Simulation summary

Hf6Si2BC [C2/m] by r²SCAN -> atomic volume 17 Å3/atom
RuCo3Si8 [Cmmm, No. 65] by r²SCAN -> maximum first-shell bond length around ruthenium 2.430 Å
Hf2Ir2CoNiAl2 [P-4m2, No. 115] by mBEEF (remark: doubtful: it includes the strain energy of another functional's geometry) -> E_f -0.9 eV atom⁻¹
MoTaS2Se2 [P-6m2] by rVV10 -> average DOS within approximately ±0.2 eV of the Fermi level 0.476 states/eV per atom
MnFe3C4 [Pmm2, No. 25] by r²SCAN -> average DOS within approximately ±0.2 eV of the Fermi level 0.574 states/eV per atom
magnesium plumbide (Mg2Pb) [Fm-3m, No. 225] by DFT-LDA (remark: doubtful) -> average DOS within approximately ±0.2 eV of the Fermi level 0.105 states/eV per atom
anatase-type stannic oxide [I41/amd, No. 141] by rigid-ion Morse (force field) -> bulk modulus B_0 168 GPa [experimental value: SnO2 (cassiterite (rutile structure), P42/mnm): bulk modulus 212.3 GPa (298 K, adiabatic)]
Sr2Cu2Al [R-3m, No. 166] by HSEsol -> average DOS within approximately ±0.2 eV of the Fermi level 0.506 states/eV per atom